Compound	Symmetry	System	Method	Remark	Result
Cu3Au-type Mn3Ge	-	(111) plane strained biaxially by -0.8%	PET-OMat-S (machine-learned potential)	-	volume per atom 12.1 A^3/atom
BiOI	-	2D slab	r2SCAN meta-GGA	-	E_vac − E_CBM 4.71 eV
trigonal SrMgZnF6	P312	-	PET-MAD-S 1.6+D3(BJ) (machine-learned potential)	-	volume per atom 13.8 A^3/atom
CClN	I4mm	at 1.5 GPa	HSE06+D3	doubtful	harmonic average of the effective mass of holes over crystal directions 1.352 mₑ